TaRuIrCo (Pmmm)
functional: PBEsol
density of electronic states g(E) within roughly 0.2 eV on either side of the Fermi level: 0.847 states/eV per atom
mean Fermi velocity ⟨vF⟩: 3.942 10⁵ m/s

HfSi3C4 (P3m1)
functional: PBE
conduction-band effective mass: 0.87 m0

NaSbTe2 (R-3m), +3.6% uniaxial deformation along [0001]
functional: LDA
conduction-band effective mass: 0.13 m0

Ge2In2S5, freestanding sheet
functional: WC
VBM depth below vacuum: 5.92 eV

KSbS2 (R-3m)
functional: PBE
stiffness matrix element C33: 65.30 GPa
stiffness matrix element C44: 24.21 GPa
polycrystalline Poisson's ratio ν (Hill average): 0.249
longitudinal acoustic velocity (polycrystalline average): 4.514 km s⁻¹
transverse sound velocity vt of the polycrystalline aggregate: 2.610 km s⁻¹
Debye characteristic temperature from elastic data: 288.8 K

grattarolaite (Fe3PO7) (R3m), +1.2% biaxial strain in the (0001) plane
functional: mBJ
remark: not the ground state
total magnetic moment per atom: 1.36 μ_B/atom

InGaO3 (R3c)
functional: MACE-MPA-0 (machine-learned potential)
Hill shear modulus: 71.66 GPa
Young's modulus (Voigt–Reuss–Hill average): 187.4 GPa
stiffness matrix element C11: 295.1 GPa
stiffness matrix element C12: 143.6 GPa
stiffness matrix element C13: 95.29 GPa
stiffness matrix element C33: 229.1 GPa

CrTiCN (Pmmm), (001) plane strained biaxially by +1.2%
functional: PET-OMat-S (machine-learned potential)
atomic volume: 9.7 Å3/atom

Pd5Ge2Si3 (C2/m)
functional: MACE-MPA-0 (machine-learned potential)
Hill shear modulus: 15.57 GPa
Young's modulus (Voigt–Reuss–Hill average): 43.81 GPa

In5P4As (Imm2)
functional: GFN1-xTB (tight binding)
Hill shear modulus: 23.35 GPa
Young's modulus (Voigt–Reuss–Hill average): 62.50 GPa

CuAu-ordered GaAlN2, (110) plane strained biaxially by -1%
functional: PBE
remark: without LO-TO splitting
highest optical phonon frequency at Γ: 676 1/cm

SnSiO4 (Cmmm), (001) plane strained biaxially by -1%
functional: PBE
static dielectric constant ε0: 14.3